## TiRb$_2$F$_6$ (space group P6$_3$mc)
r²SCAN results
formation energy per atom: -3.53 eV per atom

## TlPt$_4$Ca (space group F$\bar{4}$3m)
r²SCAN results
mean atomic volume: 18.6 Å^3/atom

## AgCoInF6 (space group P-31c)
r2SCAN+U shifted to the HSE06 gap results
RI (long-wavelength limit): 1.53
ε$_∞$: 2.35
589 nm refractive index: 1.55
Δn(λ → ∞): 0.028
birefringence Δn at 589 nm: 0.029
Abbe value: 49

## PtSmGe (space group Pnma)
r²SCAN results
Sm 5d PDOS at E$_F$ (states/eV/Sm atom): 0.52
Pt 5d PDOS at E$_F$ (states/eV/Pt atom): 0.28
Ge 4s PDOS at E$_F$ (states/eV/Ge atom): 0.030
Ge 4p PDOS at E$_F$ (states/eV/Ge atom): 0.45